Computed values

clean (101) face of TiO2 in the anatase structure, Xe atom (bonded to 2 F) of intact adsorbed XeF2, 0.86 nm⁻² coverage; PBEsol ΔSCF on r2SCAN+rVV10 geometries (remark: its lab check passed, but had no case like this; at best metastable, as a reacted form is lower; less sure, as electrons probably drifted into a level that the hole pulls down); Xe 3d5/2 binding energy (referenced to the vacuum level of the adsorbate-free surface, calibrated to one measured line): 678.04 eV